Task: estimate the LDA result for TiVFe2 (space group P4/mmm) (biaxial ε_∥ = +2%, (001) plane).
Answer: net magnetic moment 0.1 μB per atom